Calculations on Cd4HgZnSe6 (P3m1) with DFT-r2SCAN yield a mean atomic volume of 27.9 Å³/atom.